Simulation summary

Task: estimate the rev-vdW-DF2 result for NaLiNb2O6 [R3, rhombohedral] (remark: doubtful: the k-points may have missed a band edge, or a crossing of bands).
Answer: electron effective mass 1.30 mₑ

Q: What does PBE give for InAlBN3 [P3m1] (remark: doubtful: the gap is so narrow that the bands may be inverted)?
A: The electron effective mass is 0.20 mₑ.

Task: estimate the PBEsol result for ScGaAlN3 [I4mm, tetragonal] ((001) in-plane biaxial strain of -2%) (remark: doubtful).
Answer: electron effective mass 0.20 mₑ

Task: estimate the PBE result for ScPb2TaO6 [Pmm2].
Answer: electron effective mass 0.35 mₑ

Task: estimate the PBE result for GeSi2 [Cm, monoclinic] (remark: doubtful).
Answer: electron effective mass 0.25 mₑ

Task: estimate the PBE result for Lu3AlO6 [Pm].
Answer: electron effective mass 0.35 mₑ

Q: What does LDA give for Li2GeTeO6 [R3, rhombohedral]?
A: The electron effective mass is 0.56 mₑ.

Task: estimate the PBEsol result for MgCd2ZnTe4 [Cm].
Answer: electron effective mass 0.09 mₑ

Task: estimate the GFN1-xTB (tight binding) result for SnSi4Ge5 [Cm, monoclinic] (uniaxial [001] strain of +2.4%, laterally clamped) (remark: doubtful).
Answer: electron effective mass 0.35 mₑ

Task: estimate the r2SCAN result for 19H-SiC [P3m1, trigonal] ((11-20) in-plane biaxial strain of +1.5%).
Answer: electron effective mass 0.42 mₑ
In the lab, unstrained SiC (phase not stated) shows an electron mass of 0.6 m_e.

Q: What does PBEsol give for SiGe [Cm, monoclinic] ((010) in-plane biaxial strain of -1%)?
A: The electron effective mass is 0.26 mₑ.

Q: What does PBEsol give for Cs2Tl2Br3Cl3 [Fmm2, orthorhombic] (uniaxial strain ε = +1.6% along [010])?
A: The electron effective mass is 0.23 mₑ.

Q: What does PBEsol+D3(BJ) give for Al2AsSb [R3m, rhombohedral]?
A: The electron effective mass is 0.08 mₑ.

Task: estimate the PW91 result for NaLi2F3 [Immm, orthorhombic].
Answer: electron effective mass 0.72 mₑ

Task: estimate the r2SCAN result for HfZrTi2O8 [P422, tetragonal] (uniaxial strain ε = -4.5% along [110]) (remark: doubtful).
Answer: electron effective mass 3.52 mₑ

Task: estimate the r2SCAN+D4 result for AlB3N4 [P3m1] (-1% biaxial strain in the (11-20) plane).
Answer: electron effective mass 0.69 mₑ

Task: estimate the PBE result for LuTaO4 [P-4m2, tetragonal] (remark: doubtful).
Answer: electron effective mass 0.69 mₑ

Task: estimate the PW91 result for KNaH4N2 [Pm] (at 4.5 GPa).
Answer: electron effective mass 0.41 mₑ

Q: What does PBEsol give for rock salt RbI [Fm-3m, cubic] (at a pressure of 1.5 GPa)?
A: The electron effective mass is 0.31 mₑ.
As measured, RbI (Fm-3m) at ambient pressure has an electron mass of 0.72 m_e (polaron mass, low temperature, cyclotron resonance).

Task: estimate the PBE result for Rh2O3 [R-3c, rhombohedral] (ε_biax = +1.5% in the (10-10) plane, all other strains zero) (remark: doubtful).
Answer: electron effective mass 2.51 mₑ

Task: estimate the PBE result for alpha-Si3N4 [P31c] (+3% shear strain between [1-100] and [0001]).
Answer: electron effective mass 0.66 mₑ
When Si3N4 (amorphous) is measured, the electron mass is 0.5 m_e (film, approximate value).

Task: estimate the r2SCAN result for InGaAlN3 [P3m1, trigonal].
Answer: electron effective mass 0.16 mₑ

Q: What does r2SCAN give for Ag3VO4 [P-1, triclinic] ((001) in-plane biaxial strain of +2%)?
A: The electron effective mass is 1.54 mₑ.

Q: What does GLLB-SC give for Ga6NP5 [C222] (remark: doubtful)?
A: The electron effective mass is 0.14 mₑ.

Q: What does LAK give for Ba2TiZrO6 [P4/mmm, tetragonal]?
A: The electron effective mass is 0.70 mₑ.

Task: estimate the PBEsol result for HfSi5N8 [Pm, monoclinic].
Answer: electron effective mass 0.91 mₑ

Task: estimate the optB86b-vdW result for LuAlO3 [R32].
Answer: electron effective mass 0.39 mₑ

Q: What does rSCAN give for MgZn3S2Se2 [P3m1, trigonal]?
A: The electron effective mass is 0.18 mₑ.

Task: estimate the PBEsol result for CaCd2ZnO4 [P1, triclinic].
Answer: electron effective mass 0.16 mₑ

Task: estimate the r2SCAN result for cubic perovskite RbZnF3 [Pm-3m] (-1% biaxial strain in the (110) plane).
Answer: electron effective mass 0.44 mₑ

Task: estimate the LDA result for Mo2S3Te [Imm2, orthorhombic].
Answer: electron effective mass 0.62 mₑ

Task: estimate the TPSS result for GeSi7C8 [Pm, monoclinic] (at the lattice parameters of SnSi7C8).
Answer: electron effective mass 0.35 mₑ